First-principles data

Within AM05, ordered W0.5Mo0.5N (space group P3m1) is found to have an average DOS within approximately ±0.2 eV of the Fermi level of 0.643 states/eV per atom and a Fermi velocity averaged over the Fermi surface of 3.747 10⁵ m/s.
Within PBEsol, the (10-10) face of TiMoN2 (space group P-3m1) (7.4 Å thick film) is found to have an average DOS within approximately ±0.2 eV of the Fermi level of 0.577 states/eV per atom.
Within LDA, a two-dimensional crystal of YNbSe4 (space group P2/m) (2 monolayers) (remark: doubtful) is found to have an average DOS within approximately ±0.2 eV of the Fermi level of 0.176 states/eV per atom.
Within PBE, Na3Pb2 (space group C2/m) (remark: doubtful) is found to have an average DOS within approximately ±0.2 eV of the Fermi level of 0.286 states/eV per atom.
Within PBEsol, the (0 1 0) face of TiVSi4 (space group P2_1/m) (3.6 Å thick film) is found to have an average DOS within approximately ±0.2 eV of the Fermi level of 0.572 states/eV per atom.
Within LDA, the (11-20) face of Nb2CO (space group P-6m2) (4.5 Å thick film) is found to have an average DOS within approximately ±0.2 eV of the Fermi level of 0.841 states/eV per atom.
The (0 1 0) face of HfTa3 (space group Cmmm) (4.7 Å thick film) was studied in LDA, where its average DOS within approximately ±0.2 eV of the Fermi level equals 1.760 states/eV per atom.
Within PBEsol, a thin (100)-oriented layer of LaNi2Si2 (~8 Å thick, indexed on the ordered crystal's axes) (remark: doubtful) is found to have an average DOS within approximately ±0.2 eV of the Fermi level of 0.708 states/eV per atom.
The (001) surface of CoNiSi2 (space group P21) (13.4 Å film) was studied in PBE, where its average DOS within approximately ±0.2 eV of the Fermi level equals 0.494 states/eV per atom.
Within PBE, a thin (111)-oriented layer of Ag3Zn (~9 Å thick) (remark: doubtful) is found to have an average DOS within approximately ±0.2 eV of the Fermi level of 0.342 states/eV per atom.
Within PBEsol, the (0 1 0) face of diruthenium phosphide (Ru2P) (space group Pnma) (5.8 Å thick film) is found to have an average DOS within approximately ±0.2 eV of the Fermi level of 1.125 states/eV per atom.
The (1 1 0) face of CsCl-type MgY (16.1 Å thick film) was studied in r²SCAN, where its average DOS within approximately ±0.2 eV of the Fermi level equals 1.246 states/eV per atom.